Calculated properties

[r2SCAN+rVV10] KSnSb (P6₃mc, hexagonal): CBM effective mass = 0.27 m₀